Calculated properties

With DFT-PBEsol, we obtain for Nb₄NiAs [P4/mcc] (remark: without LO-TO splitting) a top zone-centre optical mode of 324 1/cm.